Simulation summary

- HfTiAg10 [#139], -1% uniaxial strain parallel to [001]: r²SCAN cell parameter a 4.158 angstrom, lattice parameter c 24.33 angstrom, density 10.30 g/cm^3, mean NN distance 2.893 angstrom, minimum distance from Ag to its nearest neighbors 2.878 angstrom, longest Ag bond length in the first coordination shell 2.940 angstrom
- SnPb2Si13 [#111], ε_biax = +1.2% in the (001) plane: PET-MAD-S 1.6 (machine-learned potential) cell volume per atom 23.5 Å^3/atom
- SrCuSeF [#129], ε_biax = +1.5% in the (001) plane: r²SCAN electron effective mass m* 0.28 mₑ
- MgZn2S3 [#21]: r²SCAN (remark: doubtful: it includes the strain energy of another functional's geometry) energy relative to the I-4m2 ordering 0.878 meV per atom